Simulation summary

## adsorbed Zn monomer on fully Cl-capped Si(111) (one Cl per topmost Si)
HSE06+D3(BJ)//r2SCAN+rVV10 results
remark: the same calculation in r2SCAN+rVV10 missed its lab check on metal adatoms
E_ads (vs. isolated atom, negative = bound): -0.196 eV

## single Ru adatom on Mn-substituted Ta(110) (Mn in 1/4 of the top layer)
RPBE results
remark: the same calculation in r2SCAN+rVV10 missed its lab check on metal adatoms; the clean slab's structure differs between functionals; the added element's arrangement is assumed
E_ads (vs. isolated atom, negative = bound): -6.096 eV